First-principles data

Crystal & Symmetry & Theory & net spin moment [μB per atom] \\
\hline
Ba₃Sn₂S & Cmmm & r²SCAN & 0.00 \\